First-principles data

PBEsol gives CuPt2Ge (Cmmm) an E_f of -0.23 eV per atom.
vdW-DF2 gives Rh6TaW (P-6m2) (remark: doubtful: it includes the strain energy of another functional's geometry) an E_f of -0.28 eV per atom.
PBEsol gives ordered Sr0.5Ca0.5Al (Amm2) an E_f of -0.19 eV per atom.
PBEsol predicts that CoRhTa (P63/mmc) has an E_f of -0.40 eV per atom.